DFT results

antiperovskite InNNi<sub>3</sub>(100) slab | r2SCAN | adsorption energy of whole H2 in r2SCAN: -0.33 eV
Cr<sub>3</sub>Cu<sub>2</sub>IrSe<sub>8</sub>(100) slab (P4<sub>3</sub>32, #212) | r2SCAN | adsorption energy of whole H2 in r2SCAN: -0.14 eV
CuAl2-type NiTa<sub>2</sub>(110) slab | r2SCAN | adsorption energy of whole H2 in r2SCAN: -0.27 eV
CoNaNi<sub>2</sub>O<sub>4</sub>(021) slab (Cmmm, #65) | r2SCAN | adsorption energy of whole H2 in r2SCAN: -0.10 eV
Ca<sub>2</sub>O<sub>4</sub>Zr(101) slab (Pbam, #55) | r2SCAN | adsorption energy of whole H2 in r2SCAN: -0.14 eV
OSc<sub>2</sub>(01-11) slab (P-3m1, #164) | r2SCAN | adsorption energy of whole H2 in r2SCAN: -0.13 eV
FeCoSi2 (Fm-3m), (110) surface | r2SCAN | adsorption energy of whole H2 in r2SCAN: -0.13 eV
Nb5Se4 (I4/m), (110) surface | r2SCAN | adsorption energy of whole H2 in r2SCAN: -0.27 eV